* Ba2CuO2Te (P4/mmm), V_O^{0} defect, 24-atom cell: GGA-PBE (remark: doubtful) density of states within about 0.4 eV of the Fermi energy 0.283 states/eV per atom
* SnSi3Ge4 (P3m1): AM05 density of states within about 0.4 eV of the Fermi energy 0.064 states/eV per atom
* Y-123 (Ba2Cu3O7Y), V_Ba^{0} defect, 26-atom cell: GGA-PBE average outward displacement of the defect's nearest neighbors 0.044 Å, maximum change in position of a host atom 0.201 Å
* ordered W0.5Mo0.5Te2 (Pmn2_1), freestanding sheet, 4 layers: r²SCAN (remark: doubtful: it includes the strain energy of another functional's geometry) cleavage energy Ecl -0.09 J/m^2
* ordered Si2.5Ge0.5C2 (Cm), V_Si^{0} defect (site 4 of 5), 30-atom cell, from the pure elements: r²SCAN defect formation enthalpy ΔHf 4.26 eV
* LuO4Ta (Pc), (010) surface, 10.2 Å film: GGA-PBE valence band maximum below the vacuum level 7.14 eV
* In2GaAs2Sb (Imm2), (100) surface, 4.3 Å film: r²SCAN ⟨dNN⟩ 2.516 Å, distance between the top and bottom atomic planes of the slab 3.166 Å, shortest interatomic distance 2.436 Å
* zinc-blende Si0.5Ge0.5 (F-43m), V_Ge^{0} defect, 32-atom cell, Ge-rich: WC (remark: doubtful: it includes the strain energy of another functional's geometry) defect formation enthalpy ΔHf 3.60 eV
* BaMgC2O6 (R-3m), (11-20) surface, 10.1 Å film: GGA-PBEsol EA 2.81 eV
* AlIrMnTa (F-43m), (110) surface, 6.4 Å film: LDA (remark: doubtful) γ_surf 2.91 J/m^2
* Ba2AgSb (Fm-3m): GGA-PBE computed gap between the highest occupied and lowest unoccupied levels 0.114 eV
* zinc-blende AlN, (110) surface, 9.3 Å film: PET-OMat-S (machine-learned potential) γ_surf 2.28 J/m^2
* AgC (P6_3/mmc): r²SCAN density of states within about 0.4 eV of the Fermi energy 0.269 states/eV per atom
* CGeSn2 (P-4m2), In_Sn defect, 1 in 16: r²SCAN density of states within about 0.4 eV of the Fermi energy 0.171 states/eV per atom
* Mg3MnNi8Sn4 (Pm-3m): GGA-PBE net magnetic moment μ 0.23 μ_B/atom
* HfN3TiZr (Imm2), (010) surface, 8.9 Å film: GGA-PBEsol γ_surf 1.60 J/m^2
* wurtzite MgSe, (10-10) surface, 18.3 Å film: GGA-PBEsol valence band maximum below the vacuum level 6.23 eV
* Cd5HgS6 (P3m1), neutral S vacancy (site 1 of 6), 36-atom cell: GGA-PBEsol computed largest energy gap near the Fermi level 0.783 eV, computed gap between the highest occupied and lowest unoccupied levels 0.783 eV
* wurtzite HgTe (P6_3mc), (11-20) surface, 9.2 Å film: HSE computed E_gap 1.47 eV; vs experimental value: bulk HgTe (F-43m): band gap = 0.0 eV (300 K)
* AlC2V (P6_3mc), (10-10) surface, 8.6 Å film: GGA-PBEsol ⟨dNN⟩ 1.934 Å, distance between the top and bottom atomic planes of the slab 7.336 Å, shortest interatomic distance 1.851 Å
* AlGa2InO6 (P1), H_i^{0} defect, 30-atom cell, from the pure elements: PET-MAD-S 1.6 (machine-learned potential) defect formation enthalpy ΔHf 0.28 eV
* As2BeGe (R3m), (11-20) surface, 7.6 Å film: LDA γ_surf 1.02 J/m^2
* ordered Hg0.8Zn0.2Te (I-4m2): Stillinger-Weber (force field) elastic tensor component C44 17.51 GPa, isotropic Poisson ratio (VRH) 0.346, longitudinal wave speed cL in a polycrystal 2.899 km/s, polycrystalline transverse sound velocity 1.407 km/s, Debye temperature ΘD from the average sound velocity 147.4 K
* GeSeSnTe (Pmc2_1), freestanding sheet, 3 layers: LDA (remark: doubtful) EA 3.88 eV
* FeB-type SiTi, (100) surface, 16.1 Å film: GGA-PBE density of states within about 0.2 eV of the Fermi energy 0.500 states/eV per atom
* GeSi2 (P3m1), V_Si^{0} defect (site 8 of 8), 48-atom cell, Ge-rich: GGA-PBEsol (remark: doubtful: it includes the strain energy of another functional's geometry) defect formation enthalpy ΔHf 2.22 eV
* Al8As3P4Sb (R3m): PW91 (remark: doubtful: it includes the strain energy of another functional's geometry) heat of formation -0.53 eV/atom
* MgTe (Fm-3m), (001) surface, 9.0 Å film: LDA EA 4.84 eV
* Fe3NiB4 (Imm2): MACE-MPA-0 (machine-learned potential) V/N 7.8 Å3/atom
* GeO8SiTh2 (I-4m2): GGA-PBEsol V/N 13.8 Å3/atom
* La2GaAlO6 (R-3): MACE-MPA-0 (machine-learned potential) heat of formation -3.15 eV/atom
* MoPb2 (P6_422), (0001) surface, 7.6 Å film: GGA-PBEsol ⟨dNN⟩ 2.763 Å, distance between the top and bottom atomic planes of the slab 5.740 Å, shortest interatomic distance 2.419 Å